DFT results

At the AM05 level, Al2 Ga2 Sr1 Y1 [Imm2] (remark: doubtful: it includes the strain energy of another functional's geometry) shows an energy of mixing ΔE_mix (reference states: SrYAl4 and SrYGa4, both in space group F-43m) of -10.05 meV/atom.